r2SCAN meta-GGA run on orthorhombic Rb2SnO3 (110) (space group Cmcm) finished: surface energy σ = 0.39 J/m^2
r2SCAN meta-GGA run on orthorhombic Ba3CaO4 (010) (space group Amm2) finished: surface energy σ = 0.57 J/m^2
r2SCAN meta-GGA run on W3OsC2 (space group P-6m2), (10-10) surface finished: surface energy σ = 3.39 J/m^2
r2SCAN meta-GGA run on jarandolite CaB3O4(OH)3 (101) finished: surface energy σ = 0.61 J/m^2
r2SCAN meta-GGA run on monoclinic Sr4Y4Mn2Fe3Zr3O24 (100) (space group P2_1/c) finished: surface energy σ = 1.17 J/m^2
r2SCAN meta-GGA run on Sm2MoMn3Ge4 (space group P-4m2), (001) surface finished: surface energy σ = 1.35 J/m^2
r2SCAN+rVV10 run on monoclinic SrHfS4 (211) (space group P2_1) (remark: may be polar) finished: surface energy σ = 0.62 J/m^2
r2SCAN+rVV10 run on rhombohedral Li3In3Sn5 (10-17) (space group R3m) finished: surface energy σ = 0.64 J/m^2